{"compound": "LaEuI4", "space_group": "C2/c", "system": "temp. 300 K", "method": "r2SCAN+rVV10", "lattice thermal conductivity [W/(m K)]": 0.73, "isotopically pure lattice thermal conductivity [W/(m K)]": 0.73, "lattice thermal conductivity in 100 nm grains [W/(m K)]": 0.61, "lattice thermal diffusivity [mm²/s]": 0.68, "isochoric heat capacity [MJ/(m³ K)]": 1.07, "heat capacity weighted anharmonic linewidth percent of frequency": 2.9}
{"compound": "AgFeCr4Se8", "space_group": "F-43m", "system": "at 300 K", "method": "r²SCAN", "lattice thermal conductivity [W/(m K)]": 5.4, "isotopically pure lattice thermal conductivity [W/(m K)]": 5.4, "lattice thermal conductivity in 100 nm grains [W/(m K)]": 2.5, "lattice thermal diffusivity [mm²/s]": 2.9, "isochoric heat capacity [MJ/(m³ K)]": 1.83, "heat capacity weighted anharmonic linewidth percent of frequency": 1.0}
{"compound": "BaGa4O7", "space_group": "P63/m", "system": "temp. 300 K", "method": "r²SCAN", "lattice thermal conductivity [W/(m K)]": 5.8, "isotopically pure lattice thermal conductivity [W/(m K)]": 5.8, "lattice thermal conductivity in 100 nm grains [W/(m K)]": 3.6, "lattice thermal diffusivity [mm²/s]": 2.3, "isochoric heat capacity [MJ/(m³ K)]": 2.48, "heat capacity weighted anharmonic linewidth percent of frequency": 2.0}
{"compound": "Mg2MnF6", "space_group": "P-31m", "system": "temp. 600 K", "method": "r2SCAN+U", "lattice thermal conductivity [W/(m K)]": 4.0, "isotopically pure lattice thermal conductivity [W/(m K)]": 4.0, "lattice thermal conductivity in 100 nm grains [W/(m K)]": 3.5, "lattice thermal diffusivity [mm²/s]": 1.2, "isochoric heat capacity [MJ/(m³ K)]": 3.43, "heat capacity weighted anharmonic linewidth percent of frequency": 4.0}
{"compound": "GaCr(BO3)2", "space_group": "R-3", "system": "temp. 300 K", "method": "r2SCAN+U", "lattice thermal conductivity [W/(m K)]": 24, "isotopically pure lattice thermal conductivity [W/(m K)]": 24, "lattice thermal conductivity in 100 nm grains [W/(m K)]": 13, "lattice thermal diffusivity [mm²/s]": 8.3, "isochoric heat capacity [MJ/(m³ K)]": 2.87, "heat capacity weighted anharmonic linewidth percent of frequency": 0.79}
{"compound": "SrCr2SnO6", "space_group": "R3", "system": "temp. 600 K", "method": "r2SCAN+U", "lattice thermal conductivity (a) [W/(m K)]": 5.0, "lattice thermal conductivity (b) [W/(m K)]": 5.0, "lattice thermal conductivity (c) [W/(m K)]": 4.7}
{"compound": "Pd2ZrO6", "space_group": "P-31m", "system": "temp. 300 K", "method": "r²SCAN", "lattice thermal conductivity (a) [W/(m K)]": 27, "lattice thermal conductivity (b) [W/(m K)]": 27, "lattice thermal conductivity (c) [W/(m K)]": 17}
{"compound": "SrIrCl6", "space_group": "C2/c", "system": "temp. 300 K", "method": "r2SCAN+rVV10", "lattice thermal conductivity [W/(m K)]": 0.73, "isotopically pure lattice thermal conductivity [W/(m K)]": 0.74, "lattice thermal conductivity in 100 nm grains [W/(m K)]": 0.62, "lattice thermal diffusivity [mm²/s]": 0.46, "isochoric heat capacity [MJ/(m³ K)]": 1.59, "heat capacity weighted anharmonic linewidth percent of frequency": 5.1}
{"compound": "α-SrUO4", "system": "temp. 600 K", "method": "r²SCAN", "lattice thermal conductivity (a) [W/(m K)]": 4.2, "lattice thermal conductivity (b) [W/(m K)]": 4.2, "lattice thermal conductivity (c) [W/(m K)]": 4.3}
{"compound": "kermesite (Sb2OS2)", "system": "temp. 300 K", "method": "r2SCAN+rVV10", "lattice thermal conductivity [W/(m K)]": 2.1, "isotopically pure lattice thermal conductivity [W/(m K)]": 2.1, "lattice thermal conductivity in 100 nm grains [W/(m K)]": 1.7, "lattice thermal diffusivity [mm²/s]": 1.3, "isochoric heat capacity [MJ/(m³ K)]": 1.65, "heat capacity weighted anharmonic linewidth percent of frequency": 2.7}
{"compound": "SrMn3(PO4)3", "space_group": "Imma", "system": "temp. 600 K", "method": "r2SCAN+U", "lattice thermal conductivity (a) [W/(m K)]": 2.1, "lattice thermal conductivity (b) [W/(m K)]": 1.7, "lattice thermal conductivity (c) [W/(m K)]": 2.4}
{"compound": "SrMg2V2O8", "space_group": "I41cd", "system": "temp. 300 K", "method": "r²SCAN", "lattice thermal conductivity [W/(m K)]": 1.8, "isotopically pure lattice thermal conductivity [W/(m K)]": 1.8, "lattice thermal conductivity in 100 nm grains [W/(m K)]": 1.6, "lattice thermal diffusivity [mm²/s]": 0.71, "isochoric heat capacity [MJ/(m³ K)]": 2.50, "heat capacity weighted anharmonic linewidth percent of frequency": 2.7}
{"compound": "TiCu2", "space_group": "Cmcm", "system": "temp. 600 K", "method": "r²SCAN", "remark": "metallic, and in good metals electrons carry most of the heat; the lattice part leaves out scattering by electrons, so may be too high", "lattice thermal conductivity (a) [W/(m K)]": 4.2, "lattice thermal conductivity (b) [W/(m K)]": 4.1, "lattice thermal conductivity (c) [W/(m K)]": 3.7}
{"compound": "Mg2Al2Se5", "space_group": "P-3m1", "system": "temp. 600 K", "method": "r2SCAN+rVV10", "lattice thermal conductivity (a) [W/(m K)]": 4.0, "lattice thermal conductivity (b) [W/(m K)]": 4.0}
{"compound": "Ba3P3N7", "space_group": "P2/c", "system": "at 600 K", "method": "r²SCAN", "lattice thermal conductivity [W/(m K)]": 3.3, "isotopically pure lattice thermal conductivity [W/(m K)]": 3.3, "lattice thermal conductivity in 100 nm grains [W/(m K)]": 2.4, "lattice thermal diffusivity [mm²/s]": 1.4, "isochoric heat capacity [MJ/(m³ K)]": 2.40, "heat capacity weighted anharmonic linewidth percent of frequency": 2.2}
{"compound": "Ti3V2O9", "space_group": "C2/c", "system": "at 600 K", "method": "r2SCAN+U", "lattice thermal conductivity (a) [W/(m K)]": 3.7, "lattice thermal conductivity (b) [W/(m K)]": 3.5, "lattice thermal conductivity (c) [W/(m K)]": 3.7}
{"compound": "Mg7FeSi4O16", "space_group": "P-1", "system": "temp. 600 K", "method": "r2SCAN+U", "lattice thermal conductivity (a) [W/(m K)]": 5.4, "lattice thermal conductivity (b) [W/(m K)]": 4.8, "lattice thermal conductivity (c) [W/(m K)]": 2.5}
{"compound": "K2Hf3OF12", "space_group": "R-3m", "system": "at 300 K", "method": "r²SCAN", "lattice thermal conductivity (a) [W/(m K)]": 2.0, "lattice thermal conductivity (b) [W/(m K)]": 2.0, "lattice thermal conductivity (c) [W/(m K)]": 0.75}
{"compound": "B-type Y2O3", "system": "temp. 600 K", "method": "r²SCAN", "lattice thermal conductivity (a) [W/(m K)]": 2.4, "lattice thermal conductivity (b) [W/(m K)]": 2.7, "lattice thermal conductivity (c) [W/(m K)]": 2.3}
{"compound": "AgGaTeS", "space_group": "Cc", "system": "temp. 300 K", "method": "r2SCAN+rVV10", "lattice thermal conductivity [W/(m K)]": 0.90, "isotopically pure lattice thermal conductivity [W/(m K)]": 0.90, "lattice thermal conductivity in 100 nm grains [W/(m K)]": 0.68, "lattice thermal diffusivity [mm²/s]": 0.58, "isochoric heat capacity [MJ/(m³ K)]": 1.54, "heat capacity weighted anharmonic linewidth percent of frequency": 3.6}
{"compound": "NbV3O8", "space_group": "Cm", "system": "at 300 K", "method": "r2SCAN+U", "lattice thermal conductivity [W/(m K)]": 6.4, "isotopically pure lattice thermal conductivity [W/(m K)]": 6.4, "lattice thermal conductivity in 100 nm grains [W/(m K)]": 4.3, "lattice thermal diffusivity [mm²/s]": 2.5, "isochoric heat capacity [MJ/(m³ K)]": 2.53, "heat capacity weighted anharmonic linewidth percent of frequency": 2.1}
{"compound": "NdPS", "space_group": "Pnma", "system": "temp. 300 K", "method": "r²SCAN", "lattice thermal conductivity [W/(m K)]": 5.9, "isotopically pure lattice thermal conductivity [W/(m K)]": 6.0, "lattice thermal conductivity in 100 nm grains [W/(m K)]": 3.9, "lattice thermal diffusivity [mm²/s]": 3.5, "isochoric heat capacity [MJ/(m³ K)]": 1.70, "heat capacity weighted anharmonic linewidth percent of frequency": 0.90}
{"compound": "ZnNi3O7", "space_group": "R-3", "system": "at 600 K", "method": "r2SCAN+U", "lattice thermal conductivity (a) [W/(m K)]": 18, "lattice thermal conductivity (b) [W/(m K)]": 18, "lattice thermal conductivity (c) [W/(m K)]": 4.1}
{"compound": "CaW2O6", "space_group": "C2/m", "system": "at 300 K", "method": "r2SCAN+U", "lattice thermal conductivity [W/(m K)]": 6.1, "isotopically pure lattice thermal conductivity [W/(m K)]": 6.1, "lattice thermal conductivity in 100 nm grains [W/(m K)]": 4.4, "lattice thermal diffusivity [mm²/s]": 2.6, "isochoric heat capacity [MJ/(m³ K)]": 2.36, "heat capacity weighted anharmonic linewidth percent of frequency": 1.9}
{"compound": "RuAsP", "space_group": "Pmn21", "system": "temp. 600 K", "method": "r²SCAN", "lattice thermal conductivity (a) [W/(m K)]": 16, "lattice thermal conductivity (b) [W/(m K)]": 14, "lattice thermal conductivity (c) [W/(m K)]": 16}
{"compound": "LaSeF", "space_group": "P-6m2", "system": "temp. 600 K", "method": "r²SCAN", "lattice thermal conductivity [W/(m K)]": 3.3, "isotopically pure lattice thermal conductivity [W/(m K)]": 3.3, "lattice thermal conductivity in 100 nm grains [W/(m K)]": 2.7, "lattice thermal diffusivity [mm²/s]": 1.7, "isochoric heat capacity [MJ/(m³ K)]": 1.90, "heat capacity weighted anharmonic linewidth percent of frequency": 3.0}
{"compound": "L10 FeNi", "space_group": "P4/mmm", "system": "at 600 K", "method": "r²SCAN", "remark": "metallic, and in good metals electrons carry most of the heat; by PBEsol, their part is 270 W/(m K) at 300 K; the lattice part leaves out scattering by electrons, so may be too high", "lattice thermal conductivity (a) [W/(m K)]": 20, "lattice thermal conductivity (b) [W/(m K)]": 20, "lattice thermal conductivity (c) [W/(m K)]": 15}
{"compound": "FeAlF6", "space_group": "R-3", "system": "temp. 300 K", "method": "r2SCAN+U", "lattice thermal conductivity (a) [W/(m K)]": 7.8, "lattice thermal conductivity (b) [W/(m K)]": 7.8, "lattice thermal conductivity (c) [W/(m K)]": 11}
{"compound": "Ge2ON2", "space_group": "Cmc21", "system": "temp. 600 K", "method": "r²SCAN", "lattice thermal conductivity [W/(m K)]": 19, "isotopically pure lattice thermal conductivity [W/(m K)]": 19, "lattice thermal conductivity in 100 nm grains [W/(m K)]": 9.6, "lattice thermal diffusivity [mm²/s]": 7.1, "isochoric heat capacity [MJ/(m³ K)]": 2.64, "heat capacity weighted anharmonic linewidth percent of frequency": 1.4}
{"compound": "MnGeSe3", "space_group": "R-3", "system": "temp. 300 K", "method": "r2SCAN+rVV10", "remark": "metallic, and in good metals electrons carry most of the heat; the lattice part leaves out scattering by electrons, so may be too high", "lattice thermal conductivity [W/(m K)]": 3.7, "isotopically pure lattice thermal conductivity [W/(m K)]": 3.8, "lattice thermal conductivity in 100 nm grains [W/(m K)]": 2.7, "lattice thermal diffusivity [mm²/s]": 2.1, "isochoric heat capacity [MJ/(m³ K)]": 1.73, "heat capacity weighted anharmonic linewidth percent of frequency": 1.8}
{"compound": "MgHgO2", "space_group": "C2/c", "system": "at 300 K", "method": "r²SCAN", "lattice thermal conductivity (a) [W/(m K)]": 15, "lattice thermal conductivity (b) [W/(m K)]": 10, "lattice thermal conductivity (c) [W/(m K)]": 13}
{"compound": "LaYGa2O6", "space_group": "Pmc21", "system": "at 300 K", "method": "r²SCAN", "lattice thermal conductivity [W/(m K)]": 4.9, "isotopically pure lattice thermal conductivity [W/(m K)]": 4.9, "lattice thermal conductivity in 100 nm grains [W/(m K)]": 3.4, "lattice thermal diffusivity [mm²/s]": 1.7, "isochoric heat capacity [MJ/(m³ K)]": 2.88, "heat capacity weighted anharmonic linewidth percent of frequency": 2.7}